{"compound": "Be2RuPt", "space_group": "P4/mmm, tetragonal", "method": "CHGNet 0.3.0 (machine-learned potential)", "volume [Å³ per atom]": 11.1}
{"compound": "SbGaAs2", "space_group": "R3m, rhombohedral", "method": "DFT-PBE", "density [g/cm³]": 4.711, "mean distance to the nearest neighbour [Å]": 2.569, "lattice constant a [Å]": 4.018, "lattice constant c [Å]": 25.81, "mean distance from the Sb site to its 4 nearest neighbours [Å]": 2.988}
{"compound": "Cd2MoC2", "space_group": "Imm2", "method": "MACE-MPA-0 (machine-learned potential)", "remark": "without LO-TO splitting", "highest zone-center phonon frequency [cm⁻¹]": 546}
{"compound": "Os", "space_group": "P6_3/mmc, hexagonal", "system": "ε_biax = +1.5% in the (0001) plane", "method": "DFT (r2SCAN)", "lowest optical phonon at the zone centre (negative if imaginary) [cm⁻¹]": 167.8}